HSE06 run on AgCuZn2 (I-4m2), (100) surface, 5.6 Å film finished: density of states within about 0.2 eV of the Fermi energy = 0.265 states/eV per atom
LDA run on ScAg2Zn (Cmcm), (001) surface, 6.9 Å film finished: density of states within about 0.2 eV of the Fermi energy = 1.087 states/eV per atom
LDA run on Ag7Cu2(1 0 0) slab (P-1), thickness t = 9.3 Å finished: density of states within about 0.2 eV of the Fermi energy = 0.264 states/eV per atom
r2SCAN+SOC run on Hf2TlC (P63/mmc) finished: density of states within about 0.2 eV of the Fermi energy = 0.251 states/eV per atom
BEEF-vdW run on Hf3TaNi2 (Fmm2) finished: density of states within about 0.2 eV of the Fermi energy = 0.860 states/eV per atom
r²SCAN run on MgScGa(10-10) slab (P63/mmc), thickness t = 4.1 Å finished: density of states within about 0.2 eV of the Fermi energy = 1.129 states/eV per atom
LDA run on CaMg3 (P63/mmc) finished: density of states within about 0.2 eV of the Fermi energy = 0.641 states/eV per atom
r²SCAN run on Mg8Au3Bi2(0 1 0) slab (Cmmm), thickness t = 14.6 Å finished: density of states within about 0.2 eV of the Fermi energy = 0.339 states/eV per atom
HSE06 run on Y4RuCu3, film with its surfaces parallel to the (110) planes, approx. thickness 7 Å, Zn instead of the outermost Cu (remark: doubtful) finished: density of states within about 0.2 eV of the Fermi energy = 0.745 states/eV per atom
r2SCAN+SOC run on TiV2WN2(1 0 0) slab (Imm2), thickness t = 7.9 Å finished: density of states within about 0.2 eV of the Fermi energy = 0.675 states/eV per atom
HSE06 run on YSc2Ir3 (P4/mmm), (110) surface, 4.6 Å film (remark: doubtful) finished: density of states within about 0.2 eV of the Fermi energy = 0.232 states/eV per atom
r2SCAN+D3(BJ) run on PdZrWSe6 (Cm), sheet, 2 layers finished: density of states within about 0.2 eV of the Fermi energy = 0.239 states/eV per atom
GGA-PBEsol run on Ag, film with its surfaces parallel to the (311) planes, approx. thickness 10 Å, Al instead of the outermost Ag finished: density of states within about 0.2 eV of the Fermi energy = 0.361 states/eV per atom
HSE06 run on Ta6Mo5Co (Immm), (001) surface, 20.2 Å film finished: density of states within about 0.2 eV of the Fermi energy = 0.492 states/eV per atom
r²SCAN run on LaPdNiGe2 (P4/nmm) finished: density of states within about 0.2 eV of the Fermi energy = 0.562 states/eV per atom
GGA-PBEsol run on SmOs2(10-10) slab (P63/mmc), thickness t = 13.7 Å finished: density of states within about 0.2 eV of the Fermi energy = 3.679 states/eV per atom, degree of spin polarisation around E_F = 71.55 %, largest atomic spin magnetic moment = 5.620 μB
optB88-vdW run on Ni3Cu2(10-11) slab (R-3m), thickness t = 6.4 Å finished: density of states within about 0.2 eV of the Fermi energy = 1.230 states/eV per atom, degree of spin polarisation around E_F = -70.43 %, largest atomic spin magnetic moment = 0.684 μB
LDA run on TiCo3Al2 (P4/mmm), (110) surface, 4.1 Å film finished: density of states within about 0.2 eV of the Fermi energy = 1.189 states/eV per atom, degree of spin polarisation around E_F = -13.40 %, largest atomic spin magnetic moment = 0.150 μB
EV93 run on AuBi2Sb (R-3m), (10-10) surface, 7.4 Å film finished: density of states within about 0.2 eV of the Fermi energy = 0.279 states/eV per atom
N12 run on SrPtCuAs2(1 0 0) slab (P4/nmm), thickness t = 6.5 Å finished: density of states within about 0.2 eV of the Fermi energy = 0.632 states/eV per atom
MS-PBEl run on WIr2Ga (P4/mmm) finished: density of states within about 0.2 eV of the Fermi energy = 0.347 states/eV per atom, mean Fermi velocity ⟨v_F⟩ = 6.937 10⁵ m/s
HSE06 run on MnPt3Cu (Cmcm), (001) surface, 5.8 Å film (remark: not the ground state) finished: density of states within about 0.2 eV of the Fermi energy = 0.371 states/eV per atom, degree of spin polarisation around E_F = -15.12 %, largest atomic spin magnetic moment = 4.531 μB
HSE06 run on Mn4Co3Ni(1 0 0) slab (I4/mmm), thickness t = 6.0 Å finished: density of states within about 0.2 eV of the Fermi energy = 0.259 states/eV per atom, largest atomic spin magnetic moment = 3.978 μB
r²SCAN run on Ru2Ni3Cu2 (R-3m) finished: density of states within about 0.2 eV of the Fermi energy = 1.011 states/eV per atom, degree of spin polarisation around E_F = -38.51 %, largest atomic spin magnetic moment = 0.826 μB
HSEsol run on ScTi4Ir5 (P4/mmm) finished: density of states within about 0.2 eV of the Fermi energy = 0.508 states/eV per atom
GGA-PBEsol run on Ag8Cu (P-1) finished: density of states within about 0.2 eV of the Fermi energy = 0.253 states/eV per atom
MS-B86bl run on ZrMoSi(0 0 1) slab (Pnma), thickness t = 4.1 Å finished: density of states within about 0.2 eV of the Fermi energy = 1.025 states/eV per atom
r²SCAN run on MoRh2Zn (P4/mmm), (110) surface, 5.9 Å film finished: density of states within about 0.2 eV of the Fermi energy = 0.973 states/eV per atom
WC run on RuIr(10-10) slab (P-3m1), thickness t = 9.4 Å finished: density of states within about 0.2 eV of the Fermi energy = 1.361 states/eV per atom
BEEF-vdW run on Mg2Pd3Sn (P-3m1) finished: density of states within about 0.2 eV of the Fermi energy = 0.344 states/eV per atom
r²SCAN run on Sc2InS, (11-20) film, about 9 Å thick (on the ordered crystal's own axes), with Te for the outermost S finished: density of states within about 0.2 eV of the Fermi energy = 0.695 states/eV per atom
r²SCAN run on Zr2Ag3 (I4/mmm), (110) surface, 4.7 Å film finished: density of states within about 0.2 eV of the Fermi energy = 0.811 states/eV per atom